According to r2SCAN+U, monoclinic UZr$_{2}$F$_{12}$ (C2/m) has an E$_{form}$ of -4.05 eV atom⁻¹.